Calculated properties

Calculations on interstitial Cl at the PtSi(001)/Si(001) interface (0.84×10¹⁴ atoms/cm²) with r²SCAN (remark: another sort of site lies lower; an idealized interface; this method failed its lab check) yield an E(interstitial in Si interior) − E(main interface site) of 3.17 eV, an energy of an interstitial at the interface relative to the main interface site of 0.00 eV, a substitutional site energy on the Pt site at the interface, relative to the main interface site of -0.17 eV, a relative energy of an interstitial in the bulk of PtSi (main interface site as zero) of 4.56 eV and an energy at the Si site in bulk PtSi relative to the main interface site of 3.06 eV.